1. N2O* → N2* + O* on acac-precovered Ir(111) (3.1 acac/nm²), 1.61 nm² cell, acac: acetylacetonate: rev-vdW-DF2 (remark: this method missed its lab check on clean surfaces' barriers; an adsorbed state may be short-lived; the layer has a lower arrangement that the search missed; the search may have missed a lower arrangement of the layer) activation barrier from the adsorbed reactant 0.03 eV
2. Ga2O3 [C2/m], (101) surface, β-gallia-type structure, axes b < c < a, β = 104°, 16.4 Å slab, relaxed in the 1×1 cell, a corrugated cut whose sides interlock by 1.27 Å, with Ga outermost on both sides, for the Ga atom 0.69 Å below the outermost atom: r2SCAN (remark: may depend on the slab's thickness; the clean faces are a reconstruction, which may need heat to form) outward displacement from the bulk site -1.02 Å, lateral displacement from the bulk site 2.04 Å, Bader charge 1.90 e, shortest Ga-O distance 1.804 Å
3. bare β-Si3N4(0001), intact adsorbed RuCp2, coverage 0.67 per nm²: r2SCAN on r2SCAN+rVV10 geometries (remark: the surface is metastable, as it has a lower form; partly dissociated, with a bond stretched by over 18%) shift of the vacuum level by the adsorbate (relative to the adsorbate-free surface) -1.39 eV
4. AlOs [Pm-3m, #221], randomly distributed substitutional Os on Al sites, defect site fraction 6.1/100 overall, 12% on Al sites, spin-polarized with FM initial guess: PBEsol (remark: relaxed without spin) density of states at the Fermi level 0.69 states/(eV atom)
5. isolated Ag atom adsorbed on 1L-WSe2 at +1.5% biaxial strain: rev-vdW-DF2 (remark: the same calculation in r2SCAN+rVV10 missed its lab check on barriers) hopping diffusion barrier in the easiest direction 0.060 eV
6. amorphous In-Zn-O with In:Zn = 5:1, In atom (bonded to 4 O at 2.03 to 2.14 Å), no defects, quench #5: HSE06 on r2SCAN geometries (remark: such values missed their lab check, which had only other elements; a learned potential made the glass) quadrupole coupling C_Q of ¹¹⁵In 301 MHz
7. amorphous phase of In-Ga-Zn-O with 3:1:1 cation stoichiometry, In atom (bonded to 5 O; 3.73 Å from the defect) at an O vacancy (charge +2; the missing O was bonded to 4 In; nearest metals In at 2.2 Å, In at 2.5 Å, In at 2.6 Å, In at 2.7 Å and In at 3.1 Å): r2SCAN (remark: such values missed their lab check, which had only other elements; a learned potential made the glass) quadrupole coupling C_Q of ¹¹⁵In -225 MHz, field-gradient asymmetry η 0.75
8. amorphous In-Ga-O with In:Ga = 1:5, O atom (bonded to 1 In and 2 Ga at 1.82 to 2.14 Å) (the higher in coupling of 2 such), no defects, quench #4: HSE06 on r2SCAN geometries (remark: such values missed their lab check; a learned potential made the glass) quadrupole coupling C_Q of ¹⁷O 6.42 MHz
9. H/Ge(110) at a coverage of one H on every top-layer Ge atom, etch step (*Ge)(*GeH)2Ge(OH) + H2O(g) + H2O(g) → (*Ge)(*GeH)Ge(OH)2 + *GeH2 + H2O(g) (H2O breaking the Ge-Ge chain bond, with a second H2O as the proton's relay), 1.36 nm² slab model: r2SCAN+rVV10 (remark: this method missed its lab check on barriers; a lower path may exist) activation barrier (from the adsorbed state) 2.33 eV, transition-state energy (relative to the separated reactants) 1.44 eV, reverse barrier (from the adsorbed products) 0.90 eV
10. amorphous phase of In-Ga-Zn-O with 5:1:6 cation stoichiometry, In atom (neighbours O at 2.06, 2.07, 2.11, 2.16 and 2.33 Å; nearest metal In at 3.02 Å; 4.61 Å from the defect) at an O vacancy holding one H (charge 0; as H on metal; the missing O was bonded to 1 In, 1 Ga and 1 Zn; nearest metals Zn at 1.7 Å, Ga at 1.8 Å, In at 2.3 Å, Zn at 3.4 Å and Zn at 3.5 Å): r2SCAN (remark: a learned potential made the glass; it may ionize in a larger cell; this form is never the stable one in HSE06) net s spin on the atom (in its PAW sphere) 0.002 electrons, net p spin on the atom (in its PAW sphere) 0.000 electrons, net d spin on the atom (in its PAW sphere) 0.000 electrons
11. α-cristobalite SiO2(101) with 4.9 single silanols per nm², O atom (in C7H9MgO3; bonded to 2 O) of the adsorbed product of the step O-Mg(EtCp)* + O3 → O-Mg(EtCpO3)* (earlier: Mg(EtCp)2 binds at O-H and loses EtCp as EtCpH), coverage 0.61 per nm²: r2SCAN on r2SCAN+rVV10 geometries (remark: the product may have lower forms; less sure, as electrons probably drifted into a level that the hole pulls down) Bader charge of O (with the core hole, counting its charge) 0.01 e, adsorbate's gain of Bader electrons with the core hole (which overstates the charge transfer) 0.08
12. m-Hf0.5Zr0.5O2 (-111) slab in vacuum (P21/c, 6 cation layers), Hf–Zr alternating planes, no adsorbates, 1 Mg_Hf + 1 V_O / 44 Å², dopants in cation layer 2 counted from the surface: PBEsol on r2SCAN+rVV10 geometries (remark: not checked against measurements; includes a move of the O vacancy to the surface) solution energy (taking up rock-salt MgO and giving off monoclinic HfO2) 1.230 eV per Mg, change on doping in the vacuum-level step (face near the dopants minus far face) -0.65 eV
13. diffusion of the pair of substitutional Cl and a vacancy on Si sites along the (011) twin boundary in C54 TiSi2, with a the shortest axis and c the longest: RPBE (remark: not checked against measurements) migration barrier (along [100]) 2.32 eV, migration barrier (along [01-1]) 2.01 eV, migration barrier in the easiest direction minus the bulk's 0.88 eV, migration barrier in the easiest direction minus the bulk's, plus the segregation energy -0.19 eV
14. bilayer of MoSiGeN4 (N-Si-N-Mo-N-Ge-N from the bottom) midway between AbBcBbA BcCaCcB and AbBcBbA CaAbAaC stacking, site order: bottom to top, uppercase = anion: rev-vdW-DF2 (remark: not checked against measurements) energy relative to AbBcBbA BcCaCcB stacking 9.86 meV per unit cell, interlayer spacing between the facing atomic planes 3.031 Å, electrostatic potential step (vacuum above minus below) -1064.8 mV
15. conversion of adsorbed Rh(CH2CHCH2)3 and adsorbed hydrogen into adsorbed Rh(CH2CHCH2)2 and adsorbed CH3CHCH2 on Rh(111): harmonic transition-state theory on optB88-vdW//rev-vdW-DF2 (remark: the same calculation in rev-vdW-DF2 missed its lab check on barriers; the barrier may be far too high, as the path may not begin at the reactant's lowest pose; only an estimate, as no saddle converged) log10 of the forward rate constant in s⁻¹ (200 °C, per site at unit coverages) 5.0, log10 of the forward rate constant in s⁻¹ (300 °C, per site at unit coverages) 6.5, log10 of the forward rate constant in s⁻¹ (400 °C, per site at unit coverages) 7.5, log10 of the backward rate constant in s⁻¹ (300 °C, per site at unit coverages) -8.0
16. reaction NiCp(NO)* → Ni(NO)* + (Cp)* on Si-terminated NiSi2(111) precovered with 7.8 Cl per nm², lateral cell area: 1.15 nm²: harmonic transition-state theory on r2SCAN+rVV10//rev-vdW-DF2 (remark: the same calculation in rev-vdW-DF2 missed its lab check on clean surfaces' barriers; an adsorbed state may be short-lived; the surface itself rearranges; the layer rearranges into a higher form than its reference, and a lower one may exist; only an estimate, as no saddle converged; may be too fast, as any rise to the separated fragments isn't counted) log10 of the forward rate constant in s⁻¹ (200 °C) -2.7, log10 of the forward rate constant in s⁻¹ (300 °C) -0.6, log10 of the forward rate constant in s⁻¹ (400 °C) 1.0